Compound  Symmetry  Functional  Net magnetic moment [μB/atom]
Cs2AgRhCl6  P-3m1  r²SCAN+rVV10  0.00